Task: estimate the DFT-r2SCAN result for TiRe on 4H-SiC(0001).
Answer: interfacial energy σ 1.63 J/m^2

Q: What does DFT-r2SCAN give for LaCu2 on top of AlGaN2(10-10)?
A: The interfacial energy σ is 0.40 J/m^2.